DFT results

Crystal, Symmetry, Case, Method, Frequency below which heat is carried in 100 nm grains (50%) [cm-1], Frequency below which heat is carried in 100 nm grains (90%) [cm-1]
CoCrO4 (cobalt chromate), Cmcm, 600 K, r2SCAN+U, 93, 221
SrCu2GeSe4, Ama2, 300 K, r²SCAN, 36, 74
Ni2PdO4, Cmmm, 300 K, r2SCAN+U, 128, 324
CoCrSe2, Pmm2, 600 K, r2SCAN+rVV10, 52, 118
spinel ZnSc2Se4, -, 300 K, r²SCAN, 56, 151
BaUP2S8, P42/mbc, 300 K, r2SCAN+rVV10, 32, 72
MnV2TeO7, P-1, 300 K, r2SCAN+U, 56, 197
ordered ZnGe0.5Si0.5P2, I-4, 300 K, r²SCAN, 79, 158
Li4TlF7, F-43m, at 300 K, r²SCAN, 70, 272
SbO(AsO4), P212121, at 600 K, r²SCAN, 62, 170
MnAl2Se2S2, C2, at 300 K, r²SCAN, 56, 135
BaBOF3, P21/c, 300 K, r²SCAN, 87, 521